monoclinic ordered Hf0.4Zr0.6N in C2/m, (1 0 0) surface plane, film thickness 18.5 Å / DFT (PBEsol) / electron work function: 4.0 eV
CoNi2Cu2 in I4/mmm / MACE-MPA-0 (machine-learned potential) / lowest Γ-point phonon frequency excluding acoustic modes (imaginary reported as negative): 113.3 cm^-1
indium nitride, thin film exposing the (110) face, approx. thickness 11 Å, B instead of the outermost In / PBE0@PBE / conduction band minimum below the vacuum level: 5.8 eV
monoclinic TaVSe5 in Pm / PBE+D3(BJ) / unit-cell parameter a: 6.401 Å / b lattice parameter: 3.762 Å / c: 8.476 Å / D_calc: 5.408 g cm⁻³ / average nearest-neighbor distance: 2.315 Å / Ta–neighbour distance averaged over the 5 closest atoms: 2.521 Å
Hf4TiN5 in I4/mmm, (110) surface, 6.7 Å film / DFT (PBEsol) / electron work function: 2.4 eV
vanadium dioxide(R), (1 0 0) surface plane, film thickness 4.5 Å / DFT (PBEsol) / electronic density of states near the Fermi level (within about 0.2 eV): 0.393 states/eV per atom / spin polarisation near the Fermi level: 97.95 % / maximum atom-resolved spin moment: 1.001 μB
orthorhombic ordered In0.5Ga0.5N in Pmn21 / DFT (PBEsol) / bulk elastic modulus: 156 GPa
orthorhombic TiNbO4 in Cmmm, (1 0 0) surface plane, film thickness 13.4 Å / optB88-vdW / electronic density of states near the Fermi level (within about 0.2 eV): 0.490 states/eV per atom
tetragonal dinickel boride in I4/mcm, (1 0 1) surface plane, film thickness 8.0 Å / PET-OMat-S (machine-learned potential) / surface formation energy: 2.3 J m⁻²
monoclinic ordered Sn0.5Ge0.5O2 in P21/c, (0 1 0) surface plane, film thickness 9.9 Å / DFT (PBE) / average nearest-neighbor distance: 1.896 Å / separation of the film's two opposite outermost atomic planes: 9.253 Å / minimum interatomic distance: 1.781 Å
monoclinic ordered TiGe0.5Si1.5 in P2/c, (0 0 1) surface plane, film thickness 4.3 Å / r2SCAN meta-GGA (remark: doubtful: it includes the strain energy of another functional's geometry) / surface formation energy: 1.7 J m⁻²
rhombohedral La2NiZnO6 in R-3, neutral vacancy on the Zn sublattice (VZn), simulation box of 40 atoms / DFT (PBEsol) / calculated maximum bandgap in the neighbourhood of the Fermi energy: 0.762 eV / calculated highest occupied to lowest unoccupied eigenvalue gap: 0.000 eV